First-principles data

BEEF-vdW predicts that Hf₂Te₅Se (space group #6) has an average volume per atom of 30 Å³/atom.
DFT (PBEsol) gives Cs₂SeF₂Br₄ (space group #139) an enthalpy of formation of -1.5 eV per atom.
PET-OMAD-S+D3(BJ) (machine-learned potential) gives HfPt2S2Se4 (space group Cm) (remark: doubtful: it relaxed to a cell whose proportions differ from the given one's by over 8%) a polycrystalline shear modulus in the Voigt-Reuss-Hill approximation of 26.34 GPa, a Hill-averaged Young's modulus of 68.15 GPa and a Hill-averaged Poisson ratio of 0.294.
r2SCAN meta-GGA gives ScAsO₄ (space group #65) a crystal density of 4.822 g/cm³, a mean nearest-neighbor separation of 1.866 Å, a cell parameter a of 6.373 Å, a length of lattice vector b of 6.733 Å, a unit cell dimension c of 2.951 Å and a mean distance d_avg of the 6 nearest atoms from the As site of 1.865 Å.
HSE06+D3(BJ) gives AgGeSeS2 (space group C2/m) (+1.5% biaxial strain in the (001) plane) an average volume per atom of 22 Å³/atom.
rev-vdW-DF2 predicts that K₂SnCl₂I₄ (space group #12) has a calculated direct gap E_g,dir of 0.329 eV.
HSE06 hybrid DFT gives VB3 (space group R-3m) a calculated VBM–CBM gap of 0.0 eV.
MACE-MPA-0 (machine-learned potential) gives Ba2VO4 (space group I4/mmm) (+1% biaxial strain in the (100) plane) (remark: without LO-TO splitting) a highest-frequency Γ mode without LO–TO splitting of 444 cm-1.
OFR2 gives Hf2AlC MAX phase (space group P63/mmc) an enthalpy of formation of -0.8 eV per atom.
DFT (PBEsol) gives Ag₁₀PtAu (space group #69) (under biaxial strain of -1.5% in the (100) plane) a density of states within about 0.4 eV of the Fermi energy of 0.271 states/eV per atom, a ΔE vs. the undeformed cell of 4.300 meV per atom and a half-trace of the in-plane stress tensor (compression negative) of -2.860 GPa.
PET-MAD-S 1.6 (machine-learned potential) gives Sr₂RuCuSi₂ (space group #115) (remark: without LO-TO splitting) a highest-frequency Γ mode without LO–TO splitting of 347 cm-1.
PET-OMat-S (machine-learned potential) gives Hf₂ZnN (space group #166) (under biaxial strain of -1.2% in the (0001) plane) an average volume per atom of 15 Å³/atom.
r2SCAN+D4 gives CuCl₃ (space group #12) (under uniaxial strain of -1.2% in the [001] direction) a largest atomic spin magnetic moment of 0.782 Bohr magnetons, a ΔE vs. the undeformed cell of 0.202 meV per atom and a stress along the uniaxial loading direction (positive for tension) of -0.259 GPa.
HSE06 hybrid DFT gives Cs₂LiRhBr₆ (space group #164) an average volume per atom of 33 Å³/atom.
DFT-LDA predicts that Ti₃Cr₂ (space group #166) has a calculated VBM–CBM gap of 0.0 eV.
r2SCAN meta-GGA gives CuIn (space group #194) (remark: without LO-TO splitting) a highest-frequency Γ mode without LO–TO splitting of 237 cm-1.